Computed values

formula, symmetry, system, theory, remark, average electron effective mass [m_e], observed
AlBP2, P3m1, -1% equibiaxial strain in (0001), GGA-PBEsol, doubtful: the gap is so narrow that the bands may be inverted, 0.41, -
marcasite-type RuAs2, Pnnm, "ε_[010] = -0.75%, uniaxial", PBE+SOC, -, 0.78, -
Li3SrAlTe4, P-43m, -2% equibiaxial strain in (001), GGA-PBE, -, 0.32, -
quartz (SiO2), P3221, +1.2% equibiaxial strain in (0001), r²SCAN+D4, -, 0.50, "SiO2 (amorphous): electron mass = 0.5 m_e (film, tunnelling effective mass, thermally grown thin oxide, Fowler-Nordheim tunnelling)"